Relaxed structures from a DFT study of amorphous Ti48C12N40; melt-quenched

They can include metastable forms, forms that only their symmetry keeps from distorting, and reference structures, such as a clean host or a free molecule. Many lattices were held, and may come from another functional. Learned potentials proposed many of the starting structures, and made any amorphous part.

A cell of the glass (17 C, 56 N and 67 Ti atoms), relaxed in PBEsol with its volume free:
140
Lattice="11.468 0 0 0 11.468 0 0 0 11.468" pbc="T T T"
Ti 0.119 6.075 0.088
Ti 5.507 8.872 0.058
N 1.946 10.163 0.245
C 4.425 2.016 0.257
Ti 5.358 3.976 0.544
N 5.982 10.784 0.523
N 3.532 4.861 0.556
N 8.26 0.893 0.682
N 0.464 7.867 0.747
Ti 7.993 10.247 0.678
Ti 8.615 2.818 0.803
N 9.964 9.947 0.775
N 6.135 5.899 0.93
N 7.726 8.299 0.853
Ti 10.212 0.397 0.974
Ti 6.272 1.258 1.062
Ti 9.756 8.067 1.082
Ti 4.316 6.605 1.174
N 10.355 2.382 1.538
Ti 0.223 3.726 1.468
Ti 0.368 9.746 1.573
N 2.068 2.727 1.775
N 6.903 3.29 1.828
Ti 3.071 9.53 1.785
N 4.884 8.58 1.943
Ti 3.664 1.484 2.127
N 11.272 5.441 2.251
N 0.186 0.057 2.433
Ti 1.065 7.039 2.528
Ti 5.716 10.379 2.535
Ti 6.619 5.228 2.716
N 3.407 11.166 2.748
Ti 3.265 4.239 2.806
C 3.028 6.511 2.802
N 5.884 0.827 2.948
N 7.6 10.206 2.886
C 1.445 2.993 2.962
C 10.224 8.336 3.054
C 1.493 9.05 3.098
C 4.315 6.022 3.245
N 8.182 6.243 3.225
Ti 11.261 1.635 3.408
Ti 7.973 8.365 3.398
Ti 6.056 2.699 3.623
N 4.093 2.507 3.704
Ti 10.015 6.399 3.889
Ti 4.688 8.018 3.871
Ti 1.611 11.021 3.861
Ti 0.669 4.568 4.014
C 2.562 8.909 3.97
N 9.588 1.11 4.235
Ti 7.866 0.226 4.298
C 9.897 8.604 4.38
N 6.474 4.464 4.537
N 0.628 6.485 4.529
Ti 4.488 0.361 4.621
N 4.948 9.93 4.574
Ti 2.485 2.496 4.797
N 2.617 4.424 4.831
Ti 2.642 6.281 4.792
C 6.619 7.889 5.022
Ti 0.477 8.444 4.968
N 0.787 1.203 5.071
N 10.798 3.858 5.149
Ti 7.469 6.074 5.18
C 7.276 1.966 5.294
Ti 9.171 2.738 5.446
C 6.075 1.386 5.728
Ti 10.467 0.148 5.765
Ti 3.219 9.371 5.829
N 1.099 10.179 5.763
N 9.302 6.266 5.865
N 3.714 7.412 5.88
Ti 6.366 9.687 5.891
C 8.354 10.712 6.017
Ti 6.483 3.692 6.38
Ti 9.554 8.324 6.403
Ti 1.96 0.372 6.475
Ti 11.174 5.712 6.511
Ti 0.501 2.842 6.587
N 3.867 11.157 6.574
Ti 5.38 7.174 6.7
N 10.007 1.646 6.843
C 2.635 2.294 6.88
C 0.101 7.705 6.998
N 1.467 4.96 7.133
N 6.704 5.735 7.051
Ti 7.899 1.103 7.235
C 8.984 10.429 7.224
Ti 4.611 1.459 7.256
N 8.162 3.41 7.319
Ti 3.265 4.156 7.576
N 5.741 8.895 7.6
N 5.126 3.414 7.718
Ti 2.162 6.898 7.715
Ti 0.907 9.503 7.676
Ti 8.604 5.993 7.798
N 2.723 8.792 8.034
Ti 9.882 3.088 8.238
N 10.387 5.211 8.407
N 4.052 6.208 8.386
N 9.002 7.904 8.448
Ti 3.426 10.601 8.444
N 1.507 11.345 8.368
N 0.311 2.606 8.608
Ti 2.11 1.785 8.846
Ti 7.268 8.751 8.839
Ti 10.937 7.341 8.922
C 6.722 1.425 9.049
Ti 6.004 5.709 8.961
N 4.041 0.863 9.143
Ti 0.795 4.594 9.072
Ti 4.398 8.139 9.146
Ti 9.679 10.02 9.118
Ti 7.404 3.355 9.224
N 2.864 3.71 9.451
N 7.864 5.434 9.597
N 0.072 9.181 9.57
Ti 4.841 2.553 9.702
C 1.313 6.5 9.741
N 7.864 10.339 9.936
Ti 5.969 11.184 9.931
N 6.243 7.555 10.015
N 4.417 9.957 10.094
Ti 8.524 0.93 10.154
N 9.164 2.896 10.21
N 5.805 4.185 10.203
Ti 9.583 4.886 10.226
Ti 3.19 5.743 10.193
Ti 0.767 11.014 10.201
N 10.432 0.319 10.28
Ti 11.246 2.223 10.448
Ti 1.636 8.311 10.683
N 1.647 1.333 10.8
Ti 3.375 0.238 11.006
N 0.384 4.115 11.036
N 3.673 7.588 11.025
N 9.702 6.483 11.312
Ti 7.521 6.636 11.308
Ti 2.579 3.095 11.38

A cell of the glass (17 C, 56 N and 67 Ti atoms), relaxed in PBEsol with its volume free:
140
Lattice="11.4294 0 0 0 11.4294 0 0 0 11.4294" pbc="T T T"
Ti 8.99 2.915 0.007
Ti 0.347 0.811 0.171
Ti 8.497 5.779 0.31
N 11.002 2.774 0.52
N 10.566 6.093 0.524
C 5.904 8.343 0.517
Ti 9.308 11.164 0.549
Ti 1.148 6.488 0.624
Ti 6.134 3.789 0.723
Ti 3.353 4.624 0.862
Ti 6.774 0.986 0.959
Ti 7.953 8.603 0.953
N 9.888 9.109 1.163
N 1.952 1.096 1.26
N 8.635 1.481 1.307
Ti 3.311 10.89 1.347
Ti 0.357 9.662 1.442
N 8.364 4.153 1.506
N 5.278 11.032 1.483
N 1.471 4.743 1.591
Ti 10.855 4.419 1.687
Ti 6.028 6.519 1.706
N 3.53 8.831 1.667
N 10.876 11.4 1.875
N 8.075 6.94 2.042
N 0.79 7.783 1.998
C 7.746 10.776 1.969
N 4.809 4.914 2.161
Ti 10.241 7.302 2.229
Ti 10.309 1.774 2.34
N 6.039 2.248 2.307
Ti 1.917 2.894 2.366
Ti 5.326 9.159 2.386
Ti 7.92 2.671 2.785
C 7.419 9.814 2.912
N 1.719 10.19 2.945
Ti 1.102 0.543 3.081
Ti 2.374 8.339 3.054
Ti 9.526 10.143 3.068
C 3.362 1.215 3.202
Ti 8.408 5.33 3.229
Ti 5.512 0.374 3.331
N 0.222 2.981 3.347
Ti 4.557 3.196 3.389
C 10.448 5.512 3.528
N 5.478 7.438 3.494
Ti 1.166 5.189 3.724
N 2.506 6.518 3.723
Ti 7.58 8.006 3.826
N 9.831 8.298 3.895
N 2.658 3.764 3.985
Ti 4.298 5.917 3.998
N 9.265 1.666 4.062
N 4.793 10.13 4.127
N 4.094 1.383 4.35
Ti 10.124 3.571 4.503
N 8.03 3.767 4.487
Ti 3.071 10.93 4.588
Ti 0.225 9.372 4.66
N 8.014 6.352 4.942
N 2.526 8.83 5.033
N 9.631 10.432 5.038
N 5.011 4.252 5.096
Ti 10.061 6.909 5.142
C 1.237 0.929 5.216
Ti 4.734 8.489 5.239
Ti 1.329 2.937 5.274
Ti 10.537 0.727 5.379
Ti 7.667 10.601 5.432
Ti 6.805 4.825 5.54
C 1.025 11.024 5.478
N 6.641 0.842 5.579
Ti 8.125 2.201 5.71
N 6.714 8.847 5.714
Ti 1.96 7.03 5.757
N 1.388 5.039 5.895
N 4.028 6.614 5.899
N 11.3 8.234 6.194
Ti 4.147 1.603 6.314
C 10.499 2.841 6.358
Ti 3.394 4.651 6.352
Ti 7.549 7.309 6.564
N 3.309 11.39 6.635
N 2.642 2.738 6.877
Ti 2.357 9.56 6.919
Ti 9.91 9.776 6.911
Ti 0.122 4.62 7.349
N 4.331 9.184 7.322
N 10.858 11.424 7.331
Ti 1.433 0.878 7.416
N 8.09 10.588 7.396
C 7.036 5.429 7.48
Ti 6.627 0.787 7.636
C 11.052 2.621 7.627
Ti 6.219 9.443 7.638
N 7.886 2.231 7.716
Ti 4.008 7.189 7.802
N 10.306 5.985 7.932
C 2.062 7.681 7.912
Ti 9.506 1.181 8.11
Ti 11.376 7.627 8.066
C 4.866 1.798 8.204
N 3.693 5.017 8.286
N 7.321 8.047 8.401
N 1.783 10.654 8.549
Ti 3.962 11.048 8.553
Ti 3.236 3.065 8.724
C 6.48 5.329 8.721
Ti 8.55 6.338 8.843
N 10.201 9.046 8.808
Ti 7.494 3.588 9.133
N 0.913 4.483 9.25
Ti 11.242 10.737 9.211
N 6.086 10.938 9.165
Ti 8.37 9.736 9.296
Ti 2.095 6.059 9.372
Ti 0.067 2.713 9.598
N 4.665 7.293 9.6
N 1.763 1.817 9.715
Ti 1.837 9.09 9.756
N 9.224 0.022 9.853
N 9.008 4.537 9.988
Ti 4.81 5.238 9.966
Ti 10.823 5.535 10.004
Ti 5.384 1.605 10.097
N 0.624 7.265 10.096
C 10.113 1.029 10.182
Ti 6.494 7.303 10.254
C 8.509 7.65 10.584
C 3.633 10.087 10.614
C 3.884 0.088 10.731
Ti 10.446 8.303 10.728
N 7.07 2.445 10.754
N 4.28 3.361 10.874
N 0.479 10.109 10.991
Ti 5.674 10.28 11.027
Ti 2.939 1.848 11.228
N 3.005 6.162 11.182
N 6.429 5.573 11.317
Ti 3.944 8.101 11.317

A cell of the glass (17 C, 56 N and 67 Ti atoms), relaxed in PBEsol with its volume free:
140
Lattice="11.5096 0 0 0 11.5096 0 0 0 11.5096" pbc="T T T"
N 8.32 6.534 0.044
C 9.882 9.374 0.12
Ti 8.315 11.072 0.174
N 1.332 11.182 0.168
Ti 6.252 2.34 0.343
N 9.977 4.185 0.761
Ti 8.172 8.329 0.965
N 10.126 0.5 1.113
Ti 9.2 2.394 1.085
C 10.438 8.609 1.124
Ti 3.092 10.557 1.131
Ti 1.157 8.257 1.239
N 7.707 1.098 1.35
C 7.405 3.882 1.307
N 6.808 9.722 1.315
N 1.394 6.288 1.365
Ti 3.487 6.252 1.638
C 3.192 8.5 1.623
Ti 5.944 0.032 1.745
Ti 0.516 0.517 1.7
N 1.468 2.131 1.65
N 3.577 4.275 1.822
Ti 8.463 5.548 1.796
C 5.666 6.457 1.758
Ti 3.47 2.349 1.919
Ti 5.22 8.478 1.924
N 5.47 2.245 2.274
Ti 5.545 4.405 2.253
N 4.089 0.007 2.606
N 7.983 7.442 2.835
Ti 7.341 2.291 2.958
Ti 9.102 0.25 3.07
N 9.413 2.34 3.133
N 10.2 5.803 3.095
Ti 9.969 7.803 3.087
Ti 0.808 6.079 3.179
Ti 10.567 3.931 3.33
N 0.647 8.142 3.294
N 9.486 9.808 3.275
N 7.04 0.021 3.4
Ti 7.414 9.473 3.388
Ti 11.501 9.98 3.466
N 0.699 0.339 3.655
Ti 1.259 2.284 3.717
N 0.997 4.191 3.659
Ti 6.355 6.661 3.751
Ti 2.732 8.223 3.77
N 5.416 8.368 3.802
Ti 5.032 1.454 4.077
C 3.185 2.271 4.12
N 5.022 5.015 4.139
Ti 2.768 11.355 4.138
Ti 3.01 4.498 4.262
N 1.972 6.564 4.797
N 6.954 2.256 5.014
N 3.064 9.623 5.036
Ti 9.231 5.78 5.12
Ti 9.042 2.294 5.226
N 10.064 3.994 5.194
Ti 6.311 4.199 5.239
N 9.84 7.653 5.216
C 9.246 0.258 5.256
N 7.35 5.772 5.328
Ti 0.288 7.935 5.332
Ti 5.165 9.558 5.335
Ti 7.163 0.106 5.371
N 7.292 9.519 5.4
Ti 9.374 9.721 5.369
N 11.499 9.868 5.431
Ti 11.326 0.371 5.474
N 4.91 11.484 5.47
N 1.194 1.709 6.03
Ti 3.078 2.24 6.248
C 1.802 0.478 6.266
C 4.785 1.04 6.317
N 2.948 4.236 6.364
Ti 1.815 5.9 6.628
Ti 3.273 10.769 6.896
Ti 6.662 2.043 7.1
Ti 10.373 3.917 7.132
N 6.125 4.024 7.236
N 9.327 5.657 7.16
N 5.104 9.41 7.242
C 10.274 1.868 7.281
C 8.866 2.337 7.349
Ti 9.446 7.685 7.299
Ti 7.21 9.559 7.339
Ti 4.361 5.025 7.399
C 0.302 7.543 7.4
C 9.417 9.681 7.443
Ti 0.207 9.768 7.439
N 7.157 0.052 7.47
Ti 9.129 0.169 7.498
Ti 7.367 5.631 7.529
N 0.6 4.671 7.661
N 3.351 6.701 7.682
N 7.194 7.569 7.728
C 2.216 9.546 8.018
Ti 5.087 7.742 8.129
Ti 0.578 1.147 8.179
Ti 10.875 5.961 8.631
Ti 1.945 7.801 8.611
C 2.525 1.995 8.664
Ti 2.189 3.887 8.671
N 5.562 1.728 8.882
C 2.552 0.702 9.102
N 4.109 4.274 9.149
N 11.501 10.741 9.126
Ti 5.971 3.649 9.234
Ti 9.504 2.269 9.341
N 9.647 7.577 9.277
N 9.891 4.199 9.357
Ti 7.121 0.732 9.474
Ti 9.538 9.613 9.539
N 6.995 5.443 9.55
Ti 7.583 7.486 9.723
N 9.093 0.226 9.773
Ti 1.989 10.465 9.867
N 5.458 7.89 10.053
N 7.664 9.508 10.131
Ti 4.41 0.73 10.155
N 11.405 1.971 10.169
C 7.711 2.61 10.335
N 11.437 5.91 10.433
N 1.681 8.111 10.599
Ti 10.949 0.161 10.741
N 1.776 4 10.688
Ti 8.338 4.486 10.742
Ti 11.225 3.973 10.808
N 3.878 10.255 10.755
Ti 1.849 1.895 10.939
Ti 5.891 9.713 10.926
Ti 1.715 6.093 11.043
N 6.197 0.249 11.142
Ti 3.697 4.116 11.147
Ti 10.191 7.19 11.07
Ti 3.612 8.204 11.05
N 3.743 6.149 11.194
Ti 5.776 6.207 11.216
N 3.933 2.076 11.438
